{"compound": "Cs4V2O7", "space_group": "#12", "method": "r²SCAN", "electron mass (at 23° from the normal to the ab plane) [m_e]": 6.2, "electron mass (along b) [m_e]": 6.5, "electron mass (at 7° from [10−1]) [m_e]": 7.5}
{"compound": "PbPu(BO3)2", "space_group": "#148", "method": "r²SCAN", "electron mass (in the ab plane) [m_e]": 37, "electron mass (along c) [m_e]": 24}
{"compound": "Ca5NbN5", "space_group": "#8", "method": "r²SCAN", "electron mass (at 14° from [10−1]) [m_e]": 0.66, "electron mass (along b) [m_e]": 0.71, "electron mass (at 4° from [101]) [m_e]": 0.85}
{"compound": "SrAtF", "space_group": "P4/nmm", "method": "r²SCAN+rVV10", "electron mass (in the ab plane) [m_e]": 0.24, "electron mass (along c) [m_e]": 0.28}
{"compound": "La2OSeF2", "space_group": "#166", "method": "r²SCAN", "electron mass (in the ab plane) [m_e]": 1.1}
{"compound": "C13H11ClO4", "space_group": "#2", "method": "r²SCAN+rVV10", "electron mass (along a) [m_e]": 1.4, "electron mass (at 4° from the normal to the ac plane) [m_e]": 7.7, "electron mass (at 3° from the normal to the ab plane) [m_e]": 27}
{"compound": "C12H10CoN4O6V2", "space_group": "#2", "method": "r²SCAN+rVV10", "electron mass (at 18° from the normal to the bc plane) [m_e]": 22, "electron mass (at 16° from b) [m_e]": 25}
{"compound": "ScPuO3", "space_group": "Pnma", "method": "r²SCAN", "electron mass (along b) [m_e]": 2.5, "electron mass (along a) [m_e]": 5.6, "electron mass (along c) [m_e]": 6.6}